- Tl3WO3F3 (space group R3): r2SCANh energy at which optical absorption first reaches 10 per micrometre 4.614 eV, reflectivity at 589 nm 12.22 %, n at 589 nm 2.075, optical extinction coefficient at a wavelength of 589 nm 0.000, n at 193 nm 2.083, optical extinction coefficient at a wavelength of 193 nm 1.282